DFT results

[r²SCAN+rVV10] Th(NO3)2(OH)2·2H2O (space group C2/c): distance to the next valence band = 0.00 eV
[r²SCAN] LiSrCuO2 (space group P2/c): distance to the next valence band = 0.29 eV
[r²SCAN] AuGaS2 (space group R-3m): distance to the next valence band = 0.84 eV
[r²SCAN+rVV10] C5H5CuIN3O2 (space group P21/c): distance to the next valence band = 0.00 eV